Simulation summary

According to PBE0-D3(BJ) on r2SCAN+rVV10 geometries, the reaction Zn-O + H2 → Zn-H + H-O of one molecule with one Zn-O bond in a-ZnSnO3 (at one 2 Å bond picked for a low transition state, with the attacked Zn bonded to 4 O, and the leaving O to 1 Zn and 2 Sn at angles of 102° and 117° to the bond) (remark: barely checked against measurements; a learned potential made the glass; other bonds change too; probably about 0.2 eV too low, to judge by coupled cluster on molecules; the search is unsure in glasses with a metal; reducing the cations instead may be far more favourable) has a saddle-point energy (isolated molecule + pristine glass taken as zero) of 0.77 eV and a ΔE‡ relative to the molecule's lowest minimum beside the bond of 0.30 eV. According to RPBE on rescaled r2SCAN geometries, a substrate-free layer, 1.25 nm thick, parallel to the (110) plane of cubic Al2Pt [Fm-3m] (6 atomic layers, 300 K, current along [001]) (remark: not checked against measurements) has a ballistic electrical conductance per unit transverse length of 12.3 G₀/nm, a Sharvin conductance per unit area of 0.751 ×10¹⁵ S/m², a ratio of ballistic conductance per cross-sectional area to that of the bulk of 0.836 and an electrical conductivity normalized to the bulk value for the same constant relaxation time of 0.647.